rev-vdW-DF2 predicts that CH3CHCHN(CH3)CH3 adsorbed on Al-terminated Ni2Al3(10-11) (remark: this method missed its lab check) has an adsorption energy E_ads (negative = bound) of -2.20 eV and a formation energy E_f with respect to gaseous CH₄, NH₃ and H₂ of 2.79 eV.
HSE06 on r2SCAN+rVV10 geometries gives the SnS-type PbSnSeTe monolayer with an upper Sn–Se sublayer and a lower Pb–Te sublayer (optimized from a polar starting geometry) (remark: not checked against measurements; another form is lower than the polar one) an E_VBM − E_vac,above at k = 0.82·ΓX of -4.892 eV and a conduction band edge at a fraction 0.89 of the path from Γ to Y with respect to the vacuum level above the slab of -3.311 eV.